DFT results

We ran r²SCAN on RhPd<sub>2</sub>Zn<sub>3</sub>Ga<sub>3</sub> [P-62m] (remark: metallic, and in good metals electrons carry most of the heat) and found that its Pugh's ratio B/G is 3.95, its speed of sound (longitudinal) is 4.26 km/s, its sound velocity v<sub>T</sub> (shear mode) is 1.85 km/s, its v<sub>m</sub> is 2.09 km/s, its Debye temp. is 255 K and its amorphous limit of the lattice thermal conductivity is 0.74 W/(m·K).
We ran r²SCAN+rVV10 on C<sub>15</sub>H<sub>16</sub>O<sub>3</sub>S [Pc] and found that its V/N is 8.9 Å³/atom.
When Y<sub>2</sub>Au<sub>2</sub>In<sub>3</sub> [C2/m] is calculated with r²SCAN, the absorption cross section per particle volume (C<sub>abs</sub>/V) for a small sphere immersed in water, 400 to 700 nm is 18 μm²/μm³ and the absorption cross section per particle volume (C<sub>abs</sub>/V) for a small sphere immersed in water, 700 to 1350 nm is 4.5 μm²/μm³.
We ran r²SCAN on Ba<sub>2</sub>RhO<sub>5</sub> [Pnma] and found that its average Bader charge of Ba is 1.61 e, its average Bader charge of Rh is 1.94 e and its average Bader charge of O is -1.03 e.
We ran r²SCAN on NiRh5Zn6 [Immm] and found that its partial DOS of Ni 3d states at E<sub>F</sub> per eV and Ni atom is 0.67, its partial DOS of Rh 4d states at E<sub>F</sub> per eV and Rh atom is 0.67 and its partial DOS of Zn 3d states at E<sub>F</sub> per eV and Zn atom is 0.020.
We ran r²SCAN on Cu<sub>5</sub>Zn<sub>2</sub>Si [I4/mmm] and found that its formation enthalpy is -0.07 eV per atom.
When ThHfN<sub>2</sub>Se [P2<sub>1</sub>/m] is calculated with r²SCAN, the formation enthalpy is -2.00 eV per atom.
We ran r²SCAN+U+rVV10 on Rb2CoBr5 [Pmmm] and found that its formation enthalpy is -1.20 eV per atom.
We ran r²SCAN on Sr<sub>2</sub>Ag<sub>6</sub>Al<sub>3</sub> [R-3c] and found that its CIELAB lightness L* is 83, its CIELAB a* is -2, its colour coordinate b* is 10 and its chroma C* is 10.
We ran r²SCAN+rVV10 on BePH3 [C2] and found that its conduction-band effective mass is 0.73 m0.
We ran r²SCAN shifted to the HSE06 gap on K7Ta(SO4)6 [R-3] and found that its refractive index extrapolated to infinite wavelength is 1.56, its optical dielectric constant is 2.43, its refractive index at 589 nm is 1.57, its long-wavelength Δn is 0.001, its birefringence (λ = 589 nm) is 0.002 and its ν<sub>d</sub> is 49.
When AlRhO<sub>2</sub> [P6<sub>3</sub>/mmc] is calculated with r²SCAN, the nearest-neighbour bond length d(Al–O) is 1.88 angstrom and the nearest-neighbour bond length d(Rh–O) is 2.04 angstrom.
We ran r²SCAN+rVV10 shifted to the HSE06 gap on Na<sub>3</sub>CdIn<sub>3</sub>Br<sub>8</sub> [R-3m] and found that its direct absorption edge (α = 1 μm⁻¹) is 3.60 eV, its computed offset of the absorption onset above the band gap is 0.72 eV, its direct absorption edge (α = 10 μm⁻¹) is 3.81 eV, its linear absorption coefficient (direct transitions, 589 nm) is 0.00 per μm and its ideal solar conversion efficiency of a 0.5 micron thick PV cell without phonon-assisted absorption is 0.8 %.
We ran r²SCAN+rVV10 on Na<sub>2</sub>Tl<sub>3</sub>AgBr<sub>6</sub> [C2/m] and found that its energy above hull (E<sub>hull</sub>) is 37 meV per atom, its atomization energy per atom is 2.90 eV per atom, its ρ<sub>calc</sub> is 5.78 g/cm^3 and its spin-orbit-corrected formation energy per atom is -1.076 eV per atom.
We ran r²SCAN on LaMg6Ag4 [P-6m2] and found that its formation enthalpy is -0.19 eV per atom.
When YNi<sub>5</sub>Ge<sub>3</sub> [Pnma] is calculated with r²SCAN, the average Bader charge of Y is 1.72 e, the average Bader charge of Ni is -0.21 e and the average Bader charge of Ge is -0.23 e.
We ran r²SCAN on SrAl<sub>3</sub> [P6<sub>3</sub>/mmc] and found that its absorption cross section per particle volume (C<sub>abs</sub>/V) for a small sphere immersed in water, 400 to 700 nm is 13 μm²/μm³ and its absorption cross section per particle volume (C<sub>abs</sub>/V) for a small sphere immersed in water, 700 to 1350 nm is 3.6 μm²/μm³.
When GdReB<sub>4</sub> [Pbam] is calculated with r²SCAN, the absolute local spin moment on Gd including SOC is 6.91 μB.
When Ti4CN3 [Pm-3m] is calculated with r²SCAN, the partial DOS of Ti 3d states at E<sub>F</sub> per eV and Ti atom is 0.60, the partial DOS of C 2p states at E<sub>F</sub> per eV and C atom is 0.13 and the partial DOS of N 2p states at E<sub>F</sub> per eV and N atom is 0.098.
When CaMg<sub>2</sub>Cu<sub>2</sub>Si<sub>2</sub> [R-3m] is calculated with r²SCAN, the incompressibility is 71 GPa.
When Ba2Bi2CuZnF14 [C2/c] is calculated with r²SCAN+U, the nearest-neighbour bond length d(Cu–F) is 1.91 angstrom, the nearest-neighbour bond length d(Zn–F) is 1.92 angstrom, the nearest-neighbour bond length d(Bi–F) is 2.21 angstrom and the nearest-neighbour bond length d(Ba–F) is 2.65 angstrom.
When C7H7CoNO6 [C2/c] is calculated with r²SCAN+rVV10, the elastic stiffness constant C<sub>46</sub> is -2.1 GPa.
We ran r²SCAN+rVV10 on HfSe2S [P21/m] and found that its formation enthalpy is -1.27 eV per atom.
When Mg<sub>3</sub>InBi [Cmcm] is calculated with r²SCAN+rVV10, the product of resistivity and electron mean free path along the least favourable axis is 24.5 ×10⁻¹⁶ Ω m².